MnAlB (Cmcm, #63)
functional: r2SCAN
formation energy: -0.30 eV per atom

ZrNS (P3̄m1, #164)
functional: r²SCAN+rVV10
formation energy: -1.54 eV per atom